(213̄0)-oriented hexagonal Zr₅Pb₃B surface (space group P6₃/mcm, #193) by r2SCAN meta-GGA → work function Φ 4.3 eV